Computed values

GaAl4InP3Sb3 (space group Pm) was studied in PET-MAD-S 1.6 (machine-learned potential), where its isotropic shear modulus μ (Hill approximation) equals 33.95 GPa, its Hill-averaged Young's modulus equals 85.93 GPa, its highest phonon frequency at q = 0 for the cell used in the calculation equals 421.0 cm-1, its mixing enthalpy with respect to Pmm2 GaAl₅P₃Sb₃ and Pmm2 GaIn₅P₃Sb₃ equals 7.345 meV atom⁻¹, its Poisson's ratio (Voigt–Reuss–Hill average) equals 0.266 and its empirical-model Hv equals 5.126 GPa.